Computed values

Compound  Space group  Case  Functional  Remark  Result
Ta5Rh4Pt  P4/mmm  (110) surface, 6.0 Å film  r2SCAN+D3(BJ)+SOC  -  density of states N(E) averaged over approximately E_F ± 0.2 eV 0.914 states/eV per atom
Ti5PtZn2  I4/mmm  (100) slab, 7.6 Å thick film  HISS  -  density of states N(E) averaged over approximately E_F ± 0.2 eV 0.824 states/eV per atom
Ti2Rh4Ni2B  I4/mmm  (101) slab, 8.8 Å thick film  DFT-HSE06  -  density of states N(E) averaged over approximately E_F ± 0.2 eV 0.594 states/eV per atom
Sc2IrCo  Fm-3m  (110) slab, 4.4 Å thick film  DFT-PBEsol  doubtful: the cells may be in different spin or electronic states, so their differences needn't come from the stated change  density of states N(E) averaged over approximately E_F ± 0.2 eV 0.646 states/eV per atom
TiVC  I-4m2  (100) surface, 8.2 Å film  DFT-r2SCAN  -  density of states N(E) averaged over approximately E_F ± 0.2 eV 0.646 states/eV per atom
Sr2Pd2In3  C2/m  -  DFT-r2SCAN  -  density of states N(E) averaged over approximately E_F ± 0.2 eV 0.460 states/eV per atom
MgSc4Zr  P4/mmm  (101) surface, 12.4 Å film  DFT-PBEsol  -  density of states N(E) averaged over approximately E_F ± 0.2 eV 1.581 states/eV per atom
VNbO4  C2/m  (001) slab, 6.2 Å thick film  PBEsol+SOC  -  density of states N(E) averaged over approximately E_F ± 0.2 eV 0.502 states/eV per atom; largest local spin magnetic moment μ_spin 1.787 Bohr magnetons; largest orbital moment magnitude on any atom 0.076 Bohr magnetons
MgScPt  Pnma  (001) surface, 8.3 Å film  DFT-r2SCAN  -  density of states N(E) averaged over approximately E_F ± 0.2 eV 0.621 states/eV per atom
Hf4MnFe3  P4/mmm  (110) slab, 4.4 Å thick film  DFT-PBEsol  -  density of states N(E) averaged over approximately E_F ± 0.2 eV 1.367 states/eV per atom; near-E_F spin polarization -47.71 %; largest local spin magnetic moment μ_spin 2.306 Bohr magnetons
Fe7Co2  P-3m1  -  DFT (LDA)  -  density of states N(E) averaged over approximately E_F ± 0.2 eV 0.733 states/eV per atom; near-E_F spin polarization 9.03 %; largest local spin magnetic moment μ_spin 2.527 Bohr magnetons
BiSb3Te6  Imm2  (100) slab, 4.3 Å thick film  r2SCAN+SOC  doubtful  density of states N(E) averaged over approximately E_F ± 0.2 eV 0.316 states/eV per atom
Hf3Al2  P42/mnm  (100) surface, 15.0 Å film  mBEEF  -  density of states N(E) averaged over approximately E_F ± 0.2 eV 1.036 states/eV per atom
MnAu8Cu2  -  (110) thin film, thickness t ≈ 8 Å (ordered-cell indices)  BEEF-vdW  -  density of states N(E) averaged over approximately E_F ± 0.2 eV 0.370 states/eV per atom; near-E_F spin polarization -11.15 %; largest local spin magnetic moment μ_spin 4.077 Bohr magnetons
ordered YTe0.5S0.5  R3m  (11-20) slab, 4.0 Å thick film  MS-PBEl  -  density of states N(E) averaged over approximately E_F ± 0.2 eV 0.837 states/eV per atom
Mg4GaSn  P4/mmm  (101) slab, 7.6 Å thick film  DFT-r2SCAN  -  density of states N(E) averaged over approximately E_F ± 0.2 eV 0.533 states/eV per atom